Computed values

According to DFT (r2SCAN), NaBi (P4/mmm) has a magnetic moment of 0.00 Bohr magnetons per atom.

At the DFT (r2SCAN) level, Cu₂NiO₃ (P-1, No. 2) shows a magnetic moment of 0.00 Bohr magnetons per atom.